AsMg₂Ni₃ (space group #166) | PBEsol | bulk modulus: 132 GPa
Br₃I₅O₂W₂ (space group #1) | rVV10 | bulk modulus: 30 GPa
IrNaSe₂ (space group #160) | PBEsol | bulk modulus: 62 GPa
Sr₄Zn (space group #87) | PBEsol | bulk modulus: 15 GPa
GaNaSeTe (space group #24) | PBEsol | bulk modulus: 24 GPa
MgP₂Pb (space group #122) | PET-OMAD-S (machine-learned potential) | bulk modulus: 51 GPa
MgNbPt₂ (space group #123) | PET-OMat-S (machine-learned potential) | bulk modulus: 158 GPa
BrSbSr₂ (space group #166) | PET-OMAD-S (machine-learned potential) | bulk modulus: 25 GPa